DFT results

mBEEF predicts that Ni5PdSe4Te4 (space group #44) (remark: doubtful: it includes the strain energy of another functional's geometry) has a ΔE_mix vs. F-43m PdNi5Se8 and F-43m PdNi5Te8 of 21.12 meV atom⁻¹.